Within r2SCAN, monoclinic Na2Cu2MnS4 in C2/m, No. 12 is found to have an average Na Bader charge of 0.87 e, an average Cu Bader charge of 0.53 e, an average Mn Bader charge of 1.33 e and an average S Bader charge of -1.03 e.

Sc5Ge2Se2 in Cmce was studied in r2SCAN, where its average Sc Bader charge equals 1.43 e, its average Ge Bader charge equals -1.99 e and its average Se Bader charge equals -1.60 e.

Within r2SCAN, trigonal AgRhAsO6 in P-31c, No. 163 is found to have an average Ag Bader charge of 1.17 e, an average Rh Bader charge of 1.79 e, an average As Bader charge of 2.81 e and an average O Bader charge of -0.96 e.

Within r²SCAN+rVV10, orthorhombic Fr2Ag2TiSe4 in C222, No. 21 is found to have an average Fr Bader charge of 0.80 e, an average Ag Bader charge of 0.23 e, an average Ti Bader charge of 1.64 e and an average Se Bader charge of -0.93 e.

orthorhombic Li5SbS4 in Immm, No. 71 was studied in r2SCAN, where its average Li Bader charge equals 0.89 e, its average Sb Bader charge equals 1.27 e and its average S Bader charge equals -1.42 e.

monoclinic MgCrP2O7 in P21/c, No. 14 was studied in r²SCAN+U, where its average Mg Bader charge equals 1.78 e, its average Cr Bader charge equals 1.56 e, its average P Bader charge equals 3.90 e and its average O Bader charge equals -1.59 e.

Within r2SCAN, orthorhombic Mg3Pd2Sn in Cmmm, No. 65 is found to have an average Mg Bader charge of 1.55 e, an average Pd Bader charge of -1.72 e and an average Sn Bader charge of -1.20 e.

monoclinic titanium monoxide in Cm, No. 8 was studied in r²SCAN+U, where its average Ti Bader charge equals 1.45 e and its average O Bader charge equals -1.45 e.

rhombohedral K4U3PuS8 in R-3m, No. 166 was studied in r²SCAN+rVV10, where its average K Bader charge equals 0.80 e, its average U Bader charge equals 1.94 e, its average Pu Bader charge equals 1.71 e and its average S Bader charge equals -1.34 e.

hexagonal Nd3NiGaSe7 in P63, No. 173 was studied in r2SCAN, where its average Nd Bader charge equals 1.90 e, its average Ni Bader charge equals 0.69 e, its average Ga Bader charge equals 1.09 e and its average Se Bader charge equals -1.07 e.

monoclinic Ba2Mg3Ga2 in C2/m, No. 12 was studied in r2SCAN, where its average Ba Bader charge equals 1.10 e, its average Mg Bader charge equals 1.10 e and its average Ga Bader charge equals -2.75 e.

Within r2SCAN, rhombohedral NbFe in R-3m, No. 166 is found to have an average Nb Bader charge of 0.52 e and an average Fe Bader charge of -0.52 e.

Within r2SCAN, tetragonal Li2HfTiPt2In2 in P-4m2, No. 115 is found to have an average Li Bader charge of 0.84 e, an average Hf Bader charge of 1.57 e, an average Ti Bader charge of 1.37 e, an average Pt Bader charge of -2.28 e and an average In Bader charge of -0.03 e.

tetragonal ZrRu2IrB in P4/mmm, No. 123 was studied in r2SCAN, where its average Zr Bader charge equals 1.84 e, its average Ru Bader charge equals -0.38 e, its average Ir Bader charge equals -0.95 e and its average B Bader charge equals -0.13 e.

trigonal MnAmSbO6 in P-31c, No. 163 was studied in r²SCAN+U, where its average Mn Bader charge equals 2.01 e, its average Am Bader charge equals 2.27 e, its average Sb Bader charge equals 3.05 e and its average O Bader charge equals -1.22 e.

Within r2SCAN, Y3ONTe2 in Pnma is found to have an average Y Bader charge of 2.00 e, an average O Bader charge of -1.43 e, an average N Bader charge of -1.85 e and an average Te Bader charge of -1.36 e.

Within r2SCAN, rhombohedral Sr3LaAl8 in R3m, No. 160 is found to have an average Sr Bader charge of 1.20 e, an average La Bader charge of 1.13 e and an average Al Bader charge of -0.59 e.

Within r²SCAN+rVV10, C20H15BrO3S in P21 is found to have an average C Bader charge of 0.12 e, an average H Bader charge of 0.07 e, an average O Bader charge of -1.19 e, an average S Bader charge of 0.24 e and an average Br Bader charge of -0.04 e.

tetragonal SrMnF4 in I41/a, No. 88 was studied in r²SCAN+U, where its average Sr Bader charge equals 1.73 e, its average Mn Bader charge equals 1.64 e and its average F Bader charge equals -0.84 e.

monoclinic CaAgAl4 in C2/m, No. 12 was studied in r2SCAN, where its average Ca Bader charge equals 1.37 e, its average Ag Bader charge equals -1.98 e and its average Al Bader charge equals 0.15 e.

Ce6IrBr10 in P-1 was studied in r²SCAN+U, where its average Ce Bader charge equals 1.67 e, its average Ir Bader charge equals -2.66 e and its average Br Bader charge equals -0.74 e.

Within r2SCAN, tetragonal YbBe2Si2 in P4/nmm, No. 129 is found to have an average Yb Bader charge of 1.38 e, an average Be Bader charge of 1.41 e and an average Si Bader charge of -2.10 e.

Within r2SCAN, orthorhombic LaNi2Sn in Pmma, No. 51 is found to have an average La Bader charge of 1.39 e, an average Ni Bader charge of -0.43 e and an average Sn Bader charge of -0.53 e.

Within r²SCAN+rVV10, orthorhombic Nb2S2IBr in Imm2, No. 44 is found to have an average Nb Bader charge of 1.47 e, an average S Bader charge of -0.92 e, an average I Bader charge of -0.48 e and an average Br Bader charge of -0.62 e.

Within r2SCAN, tetragonal La9AlSn2 in P4/mmm, No. 123 is found to have an average La Bader charge of 0.59 e, an average Al Bader charge of -1.67 e and an average Sn Bader charge of -1.83 e.

Within r²SCAN+rVV10, monoclinic Na3USn2Se6 in C2/m, No. 12 is found to have an average Na Bader charge of 0.86 e, an average U Bader charge of 1.98 e, an average Sn Bader charge of 0.98 e and an average Se Bader charge of -1.09 e.

tetragonal Rb5AuBr4 in I4/mmm, No. 139 was studied in r²SCAN+rVV10, where its average Rb Bader charge equals 0.83 e, its average Au Bader charge equals -0.79 e and its average Br Bader charge equals -0.84 e.

monoclinic BaMn2(PO4)2 in C2, No. 5 was studied in r²SCAN+U, where its average Ba Bader charge equals 1.71 e, its average Mn Bader charge equals 1.57 e, its average P Bader charge equals 3.86 e and its average O Bader charge equals -1.57 e.

monoclinic C4H2N2NiO5S in P21, No. 4 was studied in r²SCAN+rVV10, where its average Ni Bader charge equals 1.36 e, its average C Bader charge equals 1.18 e, its average O Bader charge equals -1.24 e, its average N Bader charge equals -1.35 e, its average H Bader charge equals 0.64 e and its average S Bader charge equals 1.54 e.

LaRhBi2 in C2/c was studied in r²SCAN+rVV10, where its average La Bader charge equals 1.49 e, its average Rh Bader charge equals -0.87 e and its average Bi Bader charge equals -0.31 e.

Zr6RhTe2 in P-62m was studied in r2SCAN, where its average Zr Bader charge equals 0.98 e, its average Rh Bader charge equals -2.43 e and its average Te Bader charge equals -1.72 e.

Within r2SCAN, tetragonal calcium sulfate in I41/a, No. 88 is found to have an average Ca Bader charge of 1.70 e, an average S Bader charge of 4.10 e and an average O Bader charge of -1.45 e.